Within r²SCAN, the (1 0 1) surface of Ti4TaRu5 [No. 123] (12.0 Å film) is found to have a WF of 3.70 eV.

The (1 0 0) surface of BaCuGa3 [No. 107] (8.8 Å film) was studied in HSE (remark: doubtful), where its N(E) within ~0.2 eV of EF equals 0.493 states/eV per atom.